Calculated properties

DFT (PBEsol) gives Zr randomly substituted for Rh in Rh in Fm-3m, #225 (5.8 defects per 100 lattice sites) a DOS at EF of 1.2 states/(eV atom).
HSE06//r2SCAN+rVV10 predicts that 4H-SiC(11-20), clean before adsorbing 14.9 H nm⁻² (1.07 nm² supercell) (remark: r2SCAN+rVV10 missed its lab check on level shifts) has a VBM of the upper half of the slab vs. vacuum of -5.86 eV and an E_CBM − E_vac for the slab's top half of -1.90 eV.
DFT (PBEsol) predicts that the band of the scissor of GeH2 bonded to Ge (mixed with the scissor of GeH2 bonded to two Ge; one mode per cell) at the reacting site after the step Ge2H6(g) → Ge2H5* + H* (at the two atoms of one dimer (bare Ge and bare Ge)) on bare silicon (001) surface with a 2×1 reconstruction (2.4 nm² surface cell) (remark: not checked against measurements; the product may have lower forms; rough, from few k-points) has an infrared intensity per cell, sum of the two in-plane polarizations of 210 km/mol.
TASK predicts that oxygen interstitial close to the amorphous Al2O3/amorphous InGa3Zn2O8 interface (located 2.2 Å from interface 1 within a-InGa3Zn2O8, at q = +2 bonded to 1 Al + 1 In + 1 Zn, at q = -2 bonded to 2 Al + 1 Ga + 1 Zn) (remark: one site in one model; includes a wider rearrangement of the stack; the defect moves or rebonds away from this site; not converged with the cell's size; its depth differs with its charge; the same calculation in HSE06 missed its lab check) has a defect effective U parameter centered on charge state 0 of 0.70 eV and a defect effective U parameter centered on charge state -1 of -1.59 eV.
B3LYP-D4/C-PCM with no outer waters predicts that [MoO(C3H2O4)(OH)(H2O)2] in aqueous solution (distorted octahedral, doublet, ligand bound by 2 carboxyl O; ligand, in any protonation state: malonate) has a max. harmonic vib. freq. of 3831 cm⁻¹.
PBEsol on HSE06 geometries gives a substitutional Zr impurity at the Y site next to an O self-interstitial in bixbyite Y2O3 (charge 0, spin 1/2, on the Y site with 6 O at a mean 2.28 Å, about C1 symmetry, nucleus: Zr with 7 O at 2.12 to 2.25 Å, part of the defect, 2.12 Å from the atom with the most spin) (remark: this charge is never the stable one; the sign means little, as η is near 1) a ⁹¹Zr quadrupole coupling constant CQ of -18.4 MHz.
HSE06 ΔSCF on r2SCAN geometries predicts that a Ga atom (neighbours O at 1.84, 1.87, 1.89, 1.99 and 2.16 Å; nearest metal Ga at 2.86 Å) in amorphous InGaO_x (In/Ga = 2/1) (quenched sample no. 6, free of defects) (remark: not checked against measurements; a learned potential made the glass) has a Ga 2p BE shift vs. mean Ga BE of the defect-free film of 0.05 eV.
r2SCAN meta-GGA predicts that As on the Ga site next to a substitutional B impurity at the Ga site in GaAs (charge-state-specific ground-state geometry) has a lowest principal value of the defect elastic dipole, q = +2, Fermi energy at the valence-band maximum (expansion positive) of -6.4 eV, an elastic dipole P_mid (intermediate eigenvalue, positive for outward expansion of the crystal), charge +2, EF = VBM of -6.1 eV and a P_max(q = +2, EF = E_VBM), largest eigenvalue of the elastic dipole tensor (positive = expansion) of -5.7 eV.
r2SCAN meta-GGA predicts that an O vacancy in the near-interface region of crystalline monoclinic HfO2(001) on amorphous SiO2 (0.8 Å into the monoclinic HfO2 from interface 2, total charge 0, reaction: among the atoms of the O vacancy + H2, a step that forms Hf-H) (remark: one path at one site in one model; a more direct path may be much lower; the start was held apart, and is no minimum; a doubtful saddle; no saddle lies above both ends; not checked against measurements) has a forward energy barrier of 0.00 eV.
r2SCAN on HSE06 geometries gives Se on O's site in bixbyite In2O3 in Ia-3 (charge +1, spin 1/2, about C1 symmetry, nucleus: In with 6 O at 2.11 to 2.27 Å, 4.48 Å from the atom with the most spin) (remark: this charge is never the stable one) a ¹¹⁵In nuclear quadrupole coupling constant of 131 MHz and a Voronoi spin population of the atom of 0.005 electrons.
rev-vdW-DF2//r2SCAN+rVV10 predicts that the reaction HfH4* → Hf vacancy + HfH4(g) at a top Hf atom (originally bonded to 6 F) on (-111) surface of HfF4 (1.78 nm² supercell) (remark: not checked against measurements) has an energy to desorb the etch product of 3.67 eV.
LAK on r2SCAN geometries predicts that MgZnO2 in space group Pmc2₁ doped to 2.6×10²¹ cm⁻³ with Nb on the Mg sublattice (12.5% of sites) (ordered alloy, periodically repeated neutral dopants, lattice constants fixed at the undoped r2SCAN values, no SOC) (remark: not checked against measurements) has an electron Fermi energy referenced to the conduction band edge of 1.526 eV.